Crystal  Symmetry  Theory  Equilibrium volume predicted by a machine-learned interatomic potential [Å³/atom]  MLIP formation energy (MLIP-relaxed structures) [eV per atom]  ML-potential decomposition energy (negative if stable, all structures relaxed with the same potential) [meV per atom]
CsPa₂P₃  #164  the learned potential PET-MAD, at its own relaxed structure and not DFT's  26.83  -1.352  3
Ac₅Th₃Ge₆  #146  the learned potential PET-MAD, at its own relaxed structure and not DFT's  29.57  -0.829  4